Computed values

With DFT-LDA, we obtain for a freestanding sheet of Bi2Pb2S5 (bilayer, 180° twist, S above subsurface S) a valence band maximum below the vacuum level of 6.21 eV. Calculations on a sheet of VSe2H (two layers, parallel, Se over Se) with HSE06+D3 yield a valence band maximum below the vacuum level of 6.07 eV. With HSEsol, we obtain for a freestanding sheet of silicon phosphide (bilayer, one layer rotated by 180°, P directly above Si) a valence band maximum below the vacuum level of 6.01 eV. With r2SCAN+D3(BJ), we obtain for a freestanding sheet of gallium selenide (bilayer, one layer rotated by 180°, Se directly above Se) a valence band maximum below the vacuum level of 5.80 eV.